First-principles data

Al7Co2Mn2 (space group No. 12), single copper impurity atom by r2SCAN meta-GGA (remark: it replaces Co) → enthalpy of solution at saturation -0.24 eV, volume change ΔV 1.7 Å³ per solute atom
Nb4AlC3 (space group P63/mmc), dilute Ta solute by r2SCAN meta-GGA (remark: it replaces Nb) → enthalpy of solution at saturation -0.02 eV, volume change ΔV -0.3 Å³ per solute atom
Ti3Se4 (space group No. 12), single aluminum impurity atom by r2SCAN meta-GGA (remark: it replaces Ti) → enthalpy of solution at saturation 0.39 eV, volume change ΔV -0.8 Å³ per solute atom
ZnPtSc (space group No. 63), single aluminum impurity atom by r2SCAN meta-GGA (remark: it replaces Zn) → enthalpy of solution at saturation 0.20 eV, volume change ΔV 0.9 Å³ per solute atom
W2N (ditungsten nitride) (space group No. 194), single copper impurity atom by r2SCAN meta-GGA (remark: it replaces W) → enthalpy of solution at saturation 0.87 eV, volume change ΔV -2.4 Å³ per solute atom
Hf5C4N (space group Immm), dilute V solute on Hf's site by r2SCAN meta-GGA → enthalpy of solution at saturation 1.01 eV, volume change ΔV -5.5 Å³ per solute atom, impurity magnetic moment 0.9 Bohr magnetons
cubic perovskite NbSrO3, single palladium impurity atom by r2SCAN meta-GGA (remark: it replaces Sr) → enthalpy of solution at saturation 3.84 eV, volume change ΔV -4.8 Å³ per solute atom, E_bind of the solute with its most strongly bound neighboring vacancy 0.02 eV
VNb3S6 (space group No. 182), single nickel impurity atom by r2SCAN meta-GGA (remark: it replaces V) → enthalpy of solution at saturation -0.09 eV, volume change ΔV -1.6 Å³ per solute atom, impurity magnetic moment 1.3 Bohr magnetons
silver subfluoride (Ag2F) (space group P-3m1), dilute Te solute by r2SCAN meta-GGA (remark: it replaces Ag) → enthalpy of solution at saturation 1.28 eV, volume change ΔV 12.3 Å³ per solute atom
WTi3 (space group No. 225), single silicon impurity atom by r2SCAN meta-GGA (remark: it replaces W) → enthalpy of solution at saturation 0.01 eV, volume change ΔV 0.1 Å³ per solute atom
tetragonal pentatantalum trisilicide, single arsenic impurity atom by r2SCAN meta-GGA (remark: it replaces Si) → enthalpy of solution at saturation 0.34 eV, volume change ΔV 1.1 Å³ per solute atom
RuMo2B2 (space group No. 58), single lanthanum impurity atom by r2SCAN meta-GGA (remark: it replaces Mo) → enthalpy of solution at saturation 4.37 eV, volume change ΔV 12.9 Å³ per solute atom
TiGeSi (space group C2/c), dilute Zn solute by r2SCAN meta-GGA (remark: it replaces Si) → enthalpy of solution at saturation 0.46 eV, volume change ΔV 3.8 Å³ per solute atom
Pt5Co4 (space group No. 139), single zinc impurity atom by r2SCAN meta-GGA (remark: it replaces Co) → enthalpy of solution at saturation 0.35 eV, volume change ΔV 2.6 Å³ per solute atom
B1 tantalum carbide, dilute oxygen substitutional on carbon (OC) by r2SCAN meta-GGA → enthalpy of solution at saturation 0.99 eV, volume change ΔV 1.1 Å³ per solute atom
WC-type MoN (space group P-6m2), dilute Co solute by r2SCAN meta-GGA (remark: it replaces Mo) → enthalpy of solution at saturation 0.49 eV, volume change ΔV -1.6 Å³ per solute atom, impurity magnetic moment 1.8 Bohr magnetons
CuZr2 (space group No. 139), single silicon impurity atom by r2SCAN meta-GGA (remark: it replaces Cu) → enthalpy of solution at saturation 1.25 eV, volume change ΔV 2.7 Å³ per solute atom
YB4 (yttrium tetraboride) (space group No. 127), dilute hafnium substitutional on yttrium (HfY) by r2SCAN meta-GGA → enthalpy of solution at saturation 1.58 eV, volume change ΔV -5.2 Å³ per solute atom
MnScSi2 (space group No. 55), single arsenic impurity atom by r2SCAN meta-GGA (remark: it replaces Si) → enthalpy of solution at saturation 0.93 eV, volume change ΔV 2.6 Å³ per solute atom
chalcopyrite CdSnAs2 (space group I-42d), dilute Si solute by r2SCAN+rVV10 (remark: it replaces Sn) → enthalpy of solution at saturation 0.14 eV, volume change ΔV -17.9 Å³ per solute atom
hexagonal Sb2Te, single tin impurity atom by r2SCAN+rVV10 (remark: it replaces Sb) → enthalpy of solution at saturation -0.14 eV, volume change ΔV -2.7 Å³ per solute atom
δ-tantalum nitride (space group No. 225), dilute strontium substitutional on tantalum (SrTa) by r2SCAN meta-GGA → enthalpy of solution at saturation -0.49 eV, volume change ΔV 14.8 Å³ per solute atom
TiW (space group Fd-3m), dilute Cu solute by r2SCAN meta-GGA (remark: it replaces Ti) → enthalpy of solution at saturation 0.73 eV, volume change ΔV -5.1 Å³ per solute atom
InCu2Pd5Ca2 (space group No. 127), single tungsten impurity atom by r2SCAN meta-GGA (remark: it replaces In) → enthalpy of solution at saturation 2.80 eV, volume change ΔV -4.2 Å³ per solute atom
Y3Rh (space group Pnma), dilute Al solute by r2SCAN meta-GGA (remark: it replaces Rh) → enthalpy of solution at saturation 0.63 eV, volume change ΔV 10.2 Å³ per solute atom
TiN (titanium nitride), dilute tantalum substitutional on titanium (TaTi) by r2SCAN meta-GGA → enthalpy of solution at saturation 0.48 eV, volume change ΔV 2.7 Å³ per solute atom
theta-copper dialuminide (space group No. 140), single vanadium impurity atom by r2SCAN meta-GGA (remark: it replaces Al) → enthalpy of solution at saturation 1.64 eV, volume change ΔV -1.1 Å³ per solute atom, impurity magnetic moment 2.0 Bohr magnetons
W5Si3 (pentatungsten trisilicide) (space group No. 140), single indium impurity atom by r2SCAN meta-GGA (remark: it replaces Si) → enthalpy of solution at saturation 2.24 eV, volume change ΔV 8.3 Å³ per solute atom
Cu6Sn5 (space group C2/c), dilute Sr solute by r2SCAN meta-GGA (remark: it replaces Sn) → enthalpy of solution at saturation 1.79 eV, volume change ΔV 12.3 Å³ per solute atom
ThCr2Si2-type Ru2BaAs2, single manganese impurity atom by r2SCAN meta-GGA (remark: it replaces Ru) → enthalpy of solution at saturation 0.85 eV, volume change ΔV -0.9 Å³ per solute atom, impurity magnetic moment 3.4 Bohr magnetons
MnP-type PdGe (space group Pnma), dilute As solute by r2SCAN meta-GGA (remark: it replaces Ge) → enthalpy of solution at saturation 0.33 eV, volume change ΔV 1.5 Å³ per solute atom
fct PtCo, single silver impurity atom by r2SCAN meta-GGA (remark: it replaces Co) → enthalpy of solution at saturation 0.73 eV, volume change ΔV 7.4 Å³ per solute atom